Simulation summary

At the r2SCAN+rVV10 level, triclinic C9H10Br2N2O3 (space group P-1) shows a pressure derivative of the band gap of -214 meV/GPa, a theoretical bandgap volume deformation potential αV of 2.36 eV and a bulk modulus of 11.1 GPa.